rev-vdW-DF2//r²SCAN+rVV10 gives the etch step (*N)2(*NH)Si(NH2) + HF(g) + HF(g) → (*N)2SiF(NH2)···*NH2 + HF(g) (HF adding across the Si-N back bond (to *NH), with a second HF as the proton's relay) on a-Si3N4 (NH2 areal density = 4.3 nm⁻², NH areal density = 4.3 nm⁻²) (the Si atom with initial neighbours N 1.71 Å, N 1.71 Å, N 1.81 Å, N 1.85 Å, 1.16 nm² slab cell) (remark: r2SCAN+rVV10 missed its lab check on barriers; a higher saddle may lie on the way; its edge-sharing tetrahedra may be unusually reactive; one patch of a glass that a learned potential made; one site of one small amorphous model; other bonds change too; the saddle covers only a later part of the step; the surface is metastable, as it has a lower form) a transition state energy ETS referenced to the free reactants of -0.71 eV.
PBE0-D3(BJ) on r²SCAN+rVV10 geometries predicts that the reaction Si-N + HCl → Si-Cl + H-N of one molecule with one Si-N bond in a-Si4O5N2 (mean from a sample of 3 typical bonds) (remark: barely checked against measurements; a learned potential made the glass; probably about 0.2 eV too low, to judge by coupled cluster on molecules; many such bonds gave no path; at some sites the attacked bond doesn't fully break; at some sites a higher saddle may lie on the way) has a transition-state energy relative to the gas-phase molecule and pristine glass of 1.29 eV and an energy barrier relative to the most stable pre-reaction complex at the bond of 1.29 eV.
rev-vdW-DF2 on r²SCAN+rVV10 geometries gives the reaction Si-O + HCl → Si-Cl + H-O of one molecule with one Si-O bond in borosilicate glass with four B to 15 Si (modelled as Si30B8O72) (lowest found in a search over such bonds) (remark: barely checked against measurements; the glass is a bond-switching model; probably about 0.2 eV too low, to judge by coupled cluster on molecules) a transition-state energy relative to the gas-phase molecule and pristine glass of 0.70 eV.
HSE06-D3(BJ)//r²SCAN+rVV10 predicts that the reaction O-H* + MgCp2 → O-Mg(C5H5)* + CpH (first ligand exchange) on hydroxylated monoclinic HfO2(-111), with 2.3 terminal OH, 2.3 bridging OH and 2.3 H2O per nm² (1.31 nm² cell) (remark: r2SCAN+rVV10 missed its lab check on barriers; a higher saddle may lie on the way) has a relative energy of the transition state (zero = separated reactants) of -1.03 eV and an activation energy of the reverse reaction starting from the adsorbed products of 0.81 eV.
r²SCAN on r²SCAN+rVV10 geometries predicts that the reaction Al-O + H2O → Al-OH + H-O of one molecule with one Al-O bond in a-LaAlO3 (one site chosen for a low-lying TS, bond length 1.71 Å, attacked Al neighbors: 4 O, leaving O neighbors: 1 Al + 2 La, angles to the bond: 128°, 130°) (remark: barely checked against measurements; a learned potential made the glass; other bonds change too; probably about 0.2 eV too low, to judge by coupled cluster on molecules; the search is unsure in glasses with a metal; the attacked bond doesn't fully break; includes a lasting rearrangement of the glass) has a transition-state energy relative to the gas-phase molecule and pristine glass of 0.25 eV.
rev-vdW-DF2 on r²SCAN+rVV10 geometries gives the reaction Mg-O + H2 → Mg-H + H-O of one molecule with one Mg-O bond in a-MgSiO3 (mean from a sample of 3 typical bonds) (remark: barely checked against measurements; a learned potential made the glass; probably about 0.2 eV too low, to judge by coupled cluster on molecules; the search is unsure in glasses with a metal; many such bonds gave no path; at some sites the attacked bond doesn't fully break; at some sites a higher saddle may lie on the way) a transition-state energy relative to the gas-phase molecule and pristine glass of 2.31 eV.
PBE0-D3(BJ) on r²SCAN+rVV10 geometries gives the reaction Al-N + H2S → Al-SH + H-N of one molecule with one Al-N bond in a-AlN (one Al–N bond (1.84 Å, chosen for a low saddle-point energy), Al under attack 4-fold coordinated by N, leaving N 4-fold by Al at 87°, 119° and 125° to the bond) (remark: barely checked against measurements; a learned potential made the glass; other bonds change too; probably about 0.2 eV too low, to judge by coupled cluster on molecules; the search is unsure in glasses with a metal; the attacked bond doesn't fully break) a transition-state energy relative to the gas-phase molecule and pristine glass of 1.46 eV and an energy barrier relative to the most stable pre-reaction complex at the bond of 0.68 eV.
PBE0-D3(BJ) on r²SCAN+rVV10 geometries predicts that the reaction Ge-Ge + HCl → Ge-Cl + H-Ge of one molecule with one Ge-Ge bond in amorphous GeSe (at one 2.58 Å bond picked for a low transition state, with the attacked Ge bonded to 3 Se and 1 Ge, and the leaving Ge to 1 Se and 2 Ge at angles of 93° and 97° to the bond) (remark: barely checked against measurements; a learned potential made the glass; probably about 0.2 eV too low, to judge by coupled cluster on molecules; the attacked bond doesn't fully break) has a transition-state energy relative to the gas-phase molecule and pristine glass of 0.93 eV and an energy barrier relative to the most stable pre-reaction complex at the bond of 0.64 eV.
rev-vdW-DF2 on r²SCAN+rVV10 geometries predicts that the reaction Si-O + HCl → Si-Cl + H-O of one molecule with one Si-O bond in densified glassy SiO2 (one typical bond, r = 1.62 Å, θ(Si–O–Si) = 139°, nearest neighbors of attacked Si: 4 O, of leaving O: 2 Si) (remark: barely checked against measurements; the glass is a bond-switching model; probably about 0.2 eV too low, to judge by coupled cluster on molecules; the attacked bond doesn't fully break) has a transition-state energy relative to the gas-phase molecule and pristine glass of 2.19 eV and an energy barrier relative to the most stable pre-reaction complex at the bond of 1.35 eV.
HSE06-D3(BJ)//r²SCAN+rVV10 predicts that the reaction Sb(CH3)3(g) → Sb(CH3)2* + CH3* (dissociative adsorption) at the two atoms of one dimer (bare As and bare As) on clean GaAs(001)(2×4)-β2 (topmost dimer, cell area 2.55 nm²) (remark: r2SCAN+rVV10 missed its lab check on barriers; a higher saddle may lie on the way) has a relative energy of the transition state (zero = separated reactants) of 1.81 eV and an activation energy for the back reaction of 1.22 eV.
r²SCAN+rVV10 predicts that the reaction Si-N + CH3OH → Si-OCH3 + H-N of one molecule with one Si-N bond in amorphous Si2N2O (mean over 3 typical bonds) (remark: barely checked against measurements; a learned potential made the glass; probably about 0.2 eV too low, to judge by coupled cluster on molecules; at some sites the attacked bond doesn't fully break) has a transition-state energy relative to the gas-phase molecule and pristine glass of 3.11 eV.
PBE0-D3(BJ) on r²SCAN+rVV10 geometries gives the reaction Al-N + H2 → Al-H + H-N of one molecule with one Al-N bond in a-Al3O3N (at a representative 1.85 Å Al–N bond, with the attacked Al coordinated by 2 O and 2 N, and the leaving N by 4 Al at 85°, 107° and 125° to that bond) (remark: barely checked against measurements; a learned potential made the glass; other bonds change too; probably about 0.2 eV too low, to judge by coupled cluster on molecules; the search is unsure in glasses with a metal; the attacked bond doesn't fully break) a transition-state energy relative to the gas-phase molecule and pristine glass of 2.53 eV.
PBE0-D3(BJ) on r²SCAN+rVV10 geometries gives the reaction As-Se + NH3 → As-NH2 + H-Se of one molecule with one As-Se bond in a-As2Se3 (one typical bond, r = 2.5 Å, θ(As–Se–As) = 88°, nearest neighbors of attacked As: 3 Se, of leaving Se: 2 As) (remark: barely checked against measurements; a learned potential made the glass; probably about 0.2 eV too low, to judge by coupled cluster on molecules; the attacked bond doesn't fully break) a transition-state energy relative to the gas-phase molecule and pristine glass of 1.34 eV and an energy barrier relative to the most stable pre-reaction complex at the bond of 1.42 eV.
PBE0-D3(BJ) on r²SCAN+rVV10 geometries gives the reaction Zn-O + NH3 → Zn-NH2 + H-O of one molecule with one Zn-O bond in a-ZnSnO3 (one site chosen for a low-lying TS, bond length 1.92 Å, attacked Zn neighbors: 4 O, leaving O neighbors: 2 Zn + 1 Sn, angles to the bond: 123°, 125°) (remark: barely checked against measurements; a learned potential made the glass; other bonds change too; probably about 0.2 eV too low, to judge by coupled cluster on molecules; the search is unsure in glasses with a metal; the attacked bond doesn't fully break) a transition-state energy relative to the gas-phase molecule and pristine glass of 0.89 eV.
ωB97M-V//r²SCAN+rVV10 gives the reaction PH3(g) → PH2* + H* (dissociative adsorption) at two neighbouring top atoms (bare C and bare C) on otherwise H-terminated diamond (111) surface (in-plane supercell area 0.88 nm²) (remark: r2SCAN+rVV10 missed its lab check on barriers; a spin crossing wasn't calculated; a structure isn't fully relaxed; its electronic state is in doubt) a relative energy of the transition state (zero = separated reactants) of -0.17 eV.
r²SCAN+rVV10 predicts that the reaction Si-O + NH3 → Si-NH2 + H-O of one molecule with one Si-O bond in a-CaMgSi2O6 (at one 1.6 Å bond picked as typical, with the attacked Si bonded to 4 O, and the leaving O to 1 Si, 1 Mg and 1 Ca at angles of 118° and 144° to the bond) (remark: barely checked against measurements; a learned potential made the glass; other bonds change too; probably about 0.2 eV too low, to judge by coupled cluster on molecules; the search is unsure in glasses with a metal; leaves out any barrier to the bond's final parting) has a transition-state energy relative to the gas-phase molecule and pristine glass of 1.99 eV.
rev-vdW-DF2 on r²SCAN+rVV10 geometries predicts that the reaction Si-O + H2S → Si-SH + H-O of one molecule with one Si-O bond in borophosphosilicate glass with three B and two P to 14 Si (modelled as Si28B6P4O75) (at one 1.62 Å bond picked as typical, with the attacked Si bonded to 4 O, and the leaving O to 2 Si at an angle of 143° to the bond) (remark: barely checked against measurements; the glass is a bond-switching model; probably about 0.2 eV too low, to judge by coupled cluster on molecules) has a transition-state energy relative to the gas-phase molecule and pristine glass of 2.13 eV and an energy barrier relative to the most stable pre-reaction complex at the bond of 1.65 eV.
PBE0-D3(BJ) on r²SCAN+rVV10 geometries gives the reaction B-C + CH3OH → B-OCH3 + H-C of one molecule with one B-C bond in amorphous SiBCN with 8% H (modelled as Si28B24N54C8H10) (at one 1.6 Å bond picked as typical, with the attacked B bonded to 2 N and 1 C, and the leaving C to 2 B and 2 Si at angles of 92°, 118° and 121° to the bond) (remark: barely checked against measurements; the glass is a bond-switching model; this glass's gap and easiest reactions may be those of defects; probably about 0.2 eV too low, to judge by coupled cluster on molecules) a transition-state energy relative to the gas-phase molecule and pristine glass of 2.28 eV.
r²SCAN+rVV10 gives the reaction Ti-O + NH3 → Ti-NH2 + H-O of one molecule with one Ti-O bond in amorphous TiSi2O6 (at one 1.79 Å bond picked as typical, with the attacked Ti bonded to 5 O, and the leaving O to 2 Ti at an angle of 120° to the bond) (remark: barely checked against measurements; a learned potential made the glass; probably about 0.2 eV too low, to judge by coupled cluster on molecules; the search is unsure in glasses with a metal; the attacked bond doesn't fully break; a higher saddle may lie on the way) a transition-state energy relative to the gas-phase molecule and pristine glass of 1.03 eV.
RPBE//r²SCAN+rVV10 gives the etch step (*Si)2(*SiI)SiI + I(g) → Si-I-Si, with the radical bridging the two atoms whose bond has parted (I• breaking the Si-Si back bond) on silicon (100)-(2×1) with a single iodine on each dimer atom (1.18 nm² slab cell) (remark: r2SCAN+rVV10 missed its lab check on barriers; a higher saddle may lie on the way; a lower path may exist; includes the strain of a crowded layer; its electronic state is in doubt; semilocal DFT tends to lower or remove radicals' barriers; the saddle may be that of another motion; without the halogen atom's spin-orbit coupling) an apparent activation barrier relative to the separated reactants of 1.55 eV.
rev-vdW-DF2 on r²SCAN+rVV10 geometries gives the reaction Ge-S + H2S → Ge-SH + H-S of one molecule with one Ge-S bond in a-GeS2 (for one 2.14 Å Ge–S bond chosen for its low-energy transition state, attacked Ge coordinated by 3 S, leaving S by 2 Ge, Ge–S–Ge angle 100°) (remark: barely checked against measurements; a learned potential made the glass; probably about 0.2 eV too low, to judge by coupled cluster on molecules; the attacked bond doesn't fully break) a transition-state energy relative to the gas-phase molecule and pristine glass of -0.21 eV and an energy barrier relative to the most stable pre-reaction complex at the bond of 0.80 eV.
PBE0-D3(BJ) on r²SCAN+rVV10 geometries gives the reaction Si-H + CH3OH → Si-OCH3 + H2 of one molecule with one Si-H bond in non-crystalline SiC hydrogenated to 42 at.% H (cell formula Si40C44H60) (one representative 1.48 Å bond, attacked Si coordinated by 1 H and 3 C, leaving H by 1 Si) (remark: barely checked against measurements; the glass is a bond-switching model; probably about 0.2 eV too low, to judge by coupled cluster on molecules) a transition-state energy relative to the gas-phase molecule and pristine glass of 2.44 eV and an energy barrier relative to the most stable pre-reaction complex at the bond of 2.50 eV.
PBE0-D3(BJ) on r²SCAN+rVV10 geometries gives the reaction Zr-O + H2S → Zr-SH + H-O of one molecule with one Zr-O bond in a-ZrO2 (single 2.01 Å bond picked for low TS energy, attacked Zr 6-fold coordinated by O, leaving O 3-fold coordinated by Zr with its other bonds at 99° and 151° to this one) (remark: barely checked against measurements; a learned potential made the glass; other bonds change too; probably about 0.2 eV too low, to judge by coupled cluster on molecules; the search is unsure in glasses with a metal; the highest of 2 saddles; the attacked bond doesn't fully break; a higher saddle may lie on the way) a transition-state energy relative to the gas-phase molecule and pristine glass of 0.92 eV.
RPBE//r²SCAN+rVV10 predicts that the etch step *Sn + *OH + HCl(g) + H2O(g) → *Sn-Cl + H2O(g) + H2O(g) (HCl turning OH into H2O, with H2O as the proton's relay) on hydroxylated rutile SnO2(110), with 4.7 terminal OH and 4.7 bridging OH per nm² (1.29 nm² cell) (remark: not checked against measurements; a barrierless path may exist; sensitive to the slab's thickness) has a transition state energy ETS referenced to the free reactants of 0.54 eV, a reverse barrier height measured from the adsorbed product state of 1.05 eV and an overall activation barrier including desorption (largest uphill energy difference from any state to a later one) of 0.88 eV.